First-principles data

Crystal & Symmetry & System & Method & Remark & Result \\
\hline
MnCoB$_2$ & Pmn2$_1$ & uniaxial strain ε = +2.4% along [001] & GGA-PBE & - & calculated band gap 0.0 eV \\
ordered Zr$_{1.5}$Ti$_{0.5}$N & Pm & - & GGA-PBEsol & - & volume 15 Å^3/atom \\
B2NSb & R3m & - & rSCAN & - & DOS within ~0.2 eV of E$_F$ 0.181 states/eV per atom; Fermi-surface average of v$_F$ 4.253 10⁵ m/s \\
Hg$_3$Se$_2$Te & P3m1 & - & LDA & doubtful: it includes the strain energy of another functional's geometry & E$_f$ -0.2 eV/atom \\